{"formula": "CaCu4In", "sg": "F-43m", "case": "+3% biaxial strain in the (110) plane, other dimensions held", "xc": "PET-OMat-S (machine-learned potential)", "E_strain [meV atom⁻¹]": 15.37, "mean biaxial stress (tension positive) [GPa]": 4.750}
{"formula": "MgSc2Fe", "sg": "P4/mmm", "case": "-2% biaxial strain in the (001) plane", "xc": "revTPSS", "E_strain [meV atom⁻¹]": 8.701, "mean biaxial stress (tension positive) [GPa]": -3.279}